{"formula": "orthorhombic Ba₂MgAsP(023) slab", "sg": "No. 36", "xc": "r2SCAN+rVV10", "remark": "may be polar", "surface energy γ [J m⁻²]": 0.75}
{"formula": "ZrSnS", "sg": "P4/nmm", "case": "(101) surface", "xc": "r2SCAN+rVV10", "surface energy γ [J m⁻²]": 0.56}
{"formula": "tetragonal copper gallium sulfide (Cu₃GaS₄)", "sg": "No. 121", "case": "(110) slab", "xc": "r²SCAN", "surface energy γ [J m⁻²]": 0.57}
{"formula": "CsPrCuTe3", "sg": "Cmcm", "case": "(130) surface", "xc": "r2SCAN+rVV10", "surface energy γ [J m⁻²]": 0.36}
{"formula": "orthorhombic Ir₄Si₃As(110) slab", "sg": "No. 36", "xc": "r²SCAN", "surface energy γ [J m⁻²]": 1.38}
{"formula": "tetragonal Mg-Ga-Al compound MgGaAl₂(001) slab", "sg": "No. 123", "xc": "r2SCAN+rVV10", "surface energy γ [J m⁻²]": 0.88}
{"formula": "cubic tantalum antimonide (Ta₃Sb)", "sg": "No. 223", "case": "(321) slab", "xc": "r²SCAN", "surface energy γ [J m⁻²]": 2.14}
{"formula": "orthorhombic Zr-Re-Os compound Zr₆Re₂Os(331) slab", "sg": "No. 63", "xc": "r²SCAN", "surface energy γ [J m⁻²]": 2.13}
{"formula": "orthorhombic platinum zinc silicide (Pt₄ZnSi₃)", "sg": "No. 31", "case": "(010) slab", "xc": "GGA-PBEsol", "surface energy γ [J m⁻²]": 1.71}
{"formula": "AlSnSbO6", "sg": "P312", "case": "(11-21) surface", "xc": "r²SCAN", "surface energy γ [J m⁻²]": 1.74}
{"formula": "Sr3CaB8O16", "sg": "P2", "case": "(101) surface", "xc": "r²SCAN", "surface energy γ [J m⁻²]": 0.68}
{"formula": "MnBeB3", "sg": "P2/m", "case": "(101) surface, no spin", "xc": "GGA-PBEsol", "surface energy γ [J m⁻²]": 2.76}
{"formula": "TmGeO", "sg": "R-3m", "case": "(01-12) surface", "xc": "r²SCAN", "surface energy γ [J m⁻²]": 1.08}
{"formula": "hexagonal iridium antimonide (IrSb)", "sg": "No. 194", "case": "(101̄0) slab", "xc": "r²SCAN", "surface energy γ [J m⁻²]": 0.97}
{"formula": "tetragonal zinc gallium telluride(102) slab", "sg": "No. 121", "xc": "r²SCAN", "surface energy γ [J m⁻²]": 0.36}
{"formula": "hexagonal Li-Ag compound Li₂Ag(213̄0) slab", "sg": "No. 191", "xc": "GGA-PBEsol", "surface energy γ [J m⁻²]": 0.70}
{"formula": "orthorhombic mercury phosphide (HgP₂)", "sg": "No. 33", "case": "(110) slab", "xc": "r²SCAN", "surface energy γ [J m⁻²]": 0.36}
{"formula": "YAl3Ge3", "sg": "R-3", "case": "(11-23) surface", "xc": "r²SCAN", "surface energy γ [J m⁻²]": 0.71}
{"formula": "InSiAs", "sg": "Imm2", "case": "(010) surface", "xc": "r2SCAN+rVV10", "surface energy γ [J m⁻²]": 0.68}
{"formula": "cubic Ca-La-In compound CaLaIn₆(211) slab", "sg": "No. 225", "xc": "r²SCAN", "surface energy γ [J m⁻²]": 0.60}
{"formula": "tetragonal Sc-Ru-Sn compound Sc₃Ru₄Sn(210) slab", "sg": "No. 123", "xc": "r²SCAN", "surface energy γ [J m⁻²]": 2.08}
{"formula": "tetragonal tungsten digermanide(001) slab", "sg": "No. 139", "xc": "r²SCAN", "surface energy γ [J m⁻²]": 1.67}
{"formula": "PbSe2", "sg": "I4/mcm", "case": "(213) surface", "xc": "r2SCAN+rVV10", "surface energy γ [J m⁻²]": 0.47}
{"formula": "hexagonal zinc beryllium aluminum oxide (Zn₃BeAl₈O₁₆)", "sg": "No. 186", "case": "(101̄3) slab", "xc": "r²SCAN", "surface energy γ [J m⁻²]": 1.81}
{"formula": "BeCN2", "sg": "Cc", "case": "(100) surface", "xc": "r2SCAN+rVV10", "surface energy γ [J m⁻²]": 0.20}
{"formula": "tetragonal manganese iron nitride (Mn₂FeN₃)", "sg": "No. 139", "case": "(116) slab", "xc": "r²SCAN", "surface energy γ [J m⁻²]": 1.39}
{"formula": "HfGeS3", "sg": "Pnma", "case": "(001) surface", "xc": "r²SCAN", "surface energy γ [J m⁻²]": 0.06}
{"formula": "rhombohedral CoRu₃Sb₉Te₃(022̄1) slab", "sg": "No. 146", "case": "no spin", "xc": "r²SCAN", "surface energy γ [J m⁻²]": 0.83}
{"formula": "orthorhombic scandium titanium oxide (Sc₄TiO₈)", "sg": "No. 38", "case": "(010) slab", "xc": "LDA", "surface energy γ [J m⁻²]": 1.04}
{"formula": "Mg2HfZr3N6", "sg": "P3m1", "case": "(01-11) surface", "xc": "r²SCAN", "surface energy γ [J m⁻²]": 1.80}
{"formula": "hexagonal Co-Zn compound CoZn₃(213̄0) slab", "sg": "No. 194", "xc": "r²SCAN", "surface energy γ [J m⁻²]": 1.23}
{"formula": "rhombohedral magnesium polonide(011̄5) slab", "sg": "No. 166", "xc": "r2SCAN+rVV10", "surface energy γ [J m⁻²]": 0.43}